Calculated properties

Q: What does r2SCAN give for BaSr3Sb2O [I4mm]?
A: The directionally averaged hole effective mass (harmonic mean) is 0.298 m_e, the G_Hill is 26.71 GPa, the Young's modulus E in the Hill approximation is 65.46 GPa, the elastic modulus C11 is 84.34 GPa, the elastic modulus C12 is 24.15 GPa and the elastic modulus C13 is 21.89 GPa.

Task: estimate the HSE06+D3 result for BiInSb2Se6 [Cm].
Answer: me* 0.23 m_e

Task: estimate the HSE06 result for a neutral In vacancy (next to 2 As and 2 P) in ordered InP0.75As0.25 [Pmm2] (supercell size: 32 atoms, reference: pure elements) (remark: doubtful: it includes the strain energy of another functional's geometry).
Answer: defect formation energy 5.0 eV

Q: What does r2SCAN give for a neutral Ge vacancy (site 2 of 4) in Ge2Si5 [Cm] (42-atom cell)?
A: The mean radial displacement of the defect's first coordination shell (positive outward) is -0.622 Å and the max. displacement of host atoms is 2.256 Å.

Q: What does HISS give for the (110) LiPF6 surface [Fm-3m] (film thickness 12.9 Å)?
A: The ionisation energy is 11.9 eV.

Task: estimate the SOGGA11 result for Zn incorporated on the Pt sublattice in moncheite (PtTe2) (1 in every 9 substituted) (remark: doubtful: it relaxed to a cell whose proportions differ from the given one's by over 8%).
Answer: substitution energy 1.0 eV

Task: estimate the HSE06 result for the (11-20) Ru6Pt surface [R-3m] (film thickness 5.4 Å).
Answer: calculated bandgap 0.0 eV

Q: What does HSE06 give for the (100) ZrTaN3 surface [Pnma] (film thickness 5.7 Å)?
A: The electron affinity χ is 3.9 eV.